Simulation summary

At the PET-OMat-S (machine-learned potential) level, a (110) slab of TaCo2Ga intermetallic [Fm-3m, #225] (6.2 Å thick film) shows a surface energy σ of 1.93 J m-2.